{"compound": "SrLa2Cu2O6", "space_group": "I4/mmm", "method": "DFT-PBEsol", "atomic volume [Å³/atom]": 13}
{"compound": "3C-SiC", "method": "DFT-PBEsol", "G_VRH [GPa]": 187.1, "Hill Young's modulus EH [GPa]": 437.8, "structural energy difference relative to the P63mc form [meV atom⁻¹]": 0.92, "νH": 0.170, "empirically predicted hardness HV [GPa]": 28.25, "expt.": "shear modulus = 168.3 GPa (β, cubic), Young's modulus = 420 GPa (β), Poisson's ratio = 0.17 (β), microindentation hardness = 25.5 GPa (β)"}
{"compound": "W₃N₈", "space_group": "Cmmm, #65", "method": "DFT-PBE", "DOS near EF (about ±0.4 eV) [states/eV per atom]": 0.781}
{"compound": "Ta₃WO₈", "space_group": "Pmmm, #47", "system": "-1.6% axial strain in the [100] direction", "method": "PET-MAD-S 1.6 (machine-learned potential)", "atomic volume [Å³/atom]": 11}
{"compound": "SnNb₂O₆", "space_group": "P-3m1, #164", "system": "6 GPa", "method": "GW (G₀W₀@PBE)", "calculated lowest direct band-gap energy E_dir [eV]": 1.811}
{"compound": "Ni₉PtFe₂", "space_group": "P4/mmm, #123", "method": "DFT-r2SCAN", "net magnetic moment μ [μ_B/atom]": 1.1}
{"compound": "Ti₂BiLiO₆", "space_group": "R3, #146", "system": "(0001) in-plane biaxial strain of +2%, no out-of-plane cell relaxation", "method": "DFT-r2SCAN", "remark": "doubtful", "shortest Bi–X distance (X in the first shell) [Å]": 2.287}
{"compound": "Ti4NbN5", "space_group": "R-3m", "method": "PET-MAD-S 1.6 (machine-learned potential)", "K0 [GPa]": 257}
{"compound": "MgCd3Se4", "space_group": "P3m1", "method": "DFT-PBE", "G_VRH [GPa]": 14.83, "Hill Young's modulus EH [GPa]": 40.09, "C11 [GPa]": 66.05, "C12 [GPa]": 37.49, "C13 [GPa]": 31.06}
{"compound": "Co₄ScLiSe₈", "space_group": "F-43m, #216", "method": "DFT-r2SCAN", "lowest q = 0 optical phonon frequency ν_opt (minus sign if imaginary) [cm^-1]": 91.24}
{"compound": "ordered WS₁.₅Se₀.₅", "space_group": "P-6m2, #187", "system": "ordering with P-6m2 symmetry, 15% of pairs unlike", "method": "PET-OMat-S+D3(BJ) (machine-learned potential)", "atomic volume [Å³/atom]": 18}
{"compound": "SnFe₂PbO₆", "space_group": "R3, #146", "method": "DFT-PBE", "K0 [GPa]": 116}
{"compound": "Cu₂NiPt", "space_group": "R-3m, #166", "method": "MACE-MPA-0 (machine-learned potential)", "G_VRH [GPa]": 65.37, "Hill Young's modulus EH [GPa]": 173.8, "C11 [GPa]": 296.6, "C12 [GPa]": 134.8, "C13 [GPa]": 99.08, "C33 [GPa]": 270.8}
{"compound": "MgFeF4", "space_group": "Cmmm", "method": "PBE+U", "K0 [GPa]": 96}
{"compound": "marcasite-type RuP₂", "space_group": "Pnnm, #58", "system": "(100) in-plane biaxial strain of +3%, no out-of-plane cell relaxation", "method": "CHGNet 0.3.0 (machine-learned potential)", "energy relative to the unstrained structure [meV atom⁻¹]": 17.27, "average in-plane stress (tensile positive) [GPa]": 6.221}
{"compound": "LaV2GeSi", "space_group": "Imma", "method": "DFT-PBE", "a-axis lattice constant [Å]": 4.239, "b [Å]": 4.347, "c lattice constant [Å]": 20.85}